Calculated properties

According to DFT-HSE06, As16Ga15Gd (space group I-43m) has a calculated band-gap energy of 1.32 eV. According to r2SCAN+U, CaCo3O12V4 (space group P1) has a calculated smallest valence-to-conduction band separation at the same k-point of 0.90 eV. According to DFT-r2SCAN, Li4MgN4Zn3 (space group P-43m) has a calculated density of 4.33 g/cm^3, an energy relative to competing phases of 2 meV/atom and a cohesion energy of 3.12 eV per atom. At the HSE06+D3 level, BLaP2 (space group I-42d) shows a calculated band-gap energy of 0.00 eV. At the DFT-r2SCAN level, an Al3Pt(041) slab (space group Cmcm) shows an E_surf of 1.25 J/m^2. At the DFT-r2SCAN level, Hg2Pd9Sr (space group I4/mmm) shows a ΔE_f of -0.22 eV per atom. According to DFT-r2SCAN, Al8Au3Ga (space group R3m) has a shear modulus of elasticity of 40 GPa and a tensile modulus of 107 GPa. At the DFT-r2SCAN level, Ce7In3O2 (space group I4/mmm) shows a calculated density of 7.01 g/cm^3, an energy relative to competing phases of 51 meV/atom, a cohesion energy of 4.70 eV per atom and an electronic DOS g(E_F) of 0.92 per eV per atom.